At the PBEsol+DMFT level, a (11-20)-oriented slab of C4 Ta3 Ti1 (around 8 Å thick, {110} surface in the parent cubic setting, substitutional W on the outermost Ta sites) shows a maximum PM-phase persistent d-shell moment of 0.135 μ_B, a largest unscreened (instantaneous) d-shell local moment of 1.535 μ_B and a QP mass enhancement of 1.028.

According to PBEsol+DMFT, the (1 0 0) facet of Co2 Ga2 Sr1 (space group #139) (4.1 Å thick layer) has a maximum PM-phase persistent d-shell moment of 0.771 μ_B, a largest unscreened (instantaneous) d-shell local moment of 1.516 μ_B and a QP mass enhancement of 2.294.

At the PBEsol+DMFT level, As1 La1 O1 Rh1 (space group #129) shows a maximum PM-phase persistent d-shell moment of 0.130 μ_B, a largest unscreened (instantaneous) d-shell local moment of 1.205 μ_B and a QP mass enhancement of 1.135.

According to PBEsol+DMFT, Sr3InRhO6 (space group R-3c) has a maximum PM-phase persistent d-shell moment of 0.000 μ_B and a largest unscreened (instantaneous) d-shell local moment of 1.017 μ_B.

According to PBEsol+DMFT, fluorine at the boron position (F<sub>B</sub>) (site 1 of 2) in B4 C3 Fe4 Y3 (space group #139) (25% F doping) has a maximum PM-phase persistent d-shell moment of 2.437 μ_B and a largest unscreened (instantaneous) d-shell local moment of 2.691 μ_B.

According to PBEsol+DMFT, MoTlOCl4 (space group C2) has a maximum PM-phase persistent d-shell moment of 0.897 μ_B and a largest unscreened (instantaneous) d-shell local moment of 1.716 μ_B.

According to PBEsol+DMFT, a (100)-oriented slab of Cu1 Li5 O4 (~10 Å thick, indexed on the ordered crystal's axes, outermost Li replaced by Na) has a maximum PM-phase persistent d-shell moment of 0.016 μ_B and a largest unscreened (instantaneous) d-shell local moment of 0.804 μ_B.

At the PBEsol+DMFT level, Cu1 Ge2 O7 Sr2 (space group #113) shows a maximum PM-phase persistent d-shell moment of 0.946 μ_B and a largest unscreened (instantaneous) d-shell local moment of 0.978 μ_B.

According to PBEsol+DMFT, a neutral scandium antisite on the ruthenium site (Sc<sub>Ru</sub>) (site 2 of 3) in Fe1 Ru5 Sc6 (space group #71) (24-atom host supercell) has a maximum PM-phase persistent d-shell moment of 0.896 μ_B and a largest unscreened (instantaneous) d-shell local moment of 1.886 μ_B.

According to PBEsol+DMFT, Fe1 Nb2 (space group #139) has a maximum PM-phase persistent d-shell moment of 0.852 μ_B, a largest unscreened (instantaneous) d-shell local moment of 1.940 μ_B and a QP mass enhancement of 1.953.

According to PBEsol+DMFT, the (100) surface of Ir3Co (space group Imm2) (4.0 Å film) has a maximum PM-phase persistent d-shell moment of 1.255 μ_B, a largest unscreened (instantaneous) d-shell local moment of 1.791 μ_B and a QP mass enhancement of 1.750.

According to PBEsol+DMFT, the (1 1 0) facet of Al1 Au1 Cu1 Mn1 (space group #216) (6.5 Å thick layer) has a maximum PM-phase persistent d-shell moment of 3.813 μ_B and a largest unscreened (instantaneous) d-shell local moment of 3.894 μ_B.

At the PBEsol+DMFT level, Al4 Mn1 Ru5 (space group #123) shows a maximum PM-phase persistent d-shell moment of 2.796 μ_B and a largest unscreened (instantaneous) d-shell local moment of 3.153 μ_B.

According to PBEsol+DMFT, manganese at the cobalt position (Mn<sub>Co</sub>) (next to 4 Co and 4 Ir) in Co2 Ga1 Ir1 (space group #216) (25% Mn doping) has a maximum PM-phase persistent d-shell moment of 3.435 μ_B and a largest unscreened (instantaneous) d-shell local moment of 3.627 μ_B.

At the PBEsol+DMFT level, a sheet of MnPt2Se6 (space group C2/m) (1 layer) shows a maximum PM-phase persistent d-shell moment of 3.402 μ_B and a largest unscreened (instantaneous) d-shell local moment of 3.607 μ_B.

At the PBEsol+DMFT level, a (100)-oriented slab of Ir1 Ni4 (around 8 Å thick, {310} surface in the parent cubic setting, substitutional Fe on the outermost Ni sites) shows a maximum PM-phase persistent d-shell moment of 2.823 μ_B and a largest unscreened (instantaneous) d-shell local moment of 2.959 μ_B.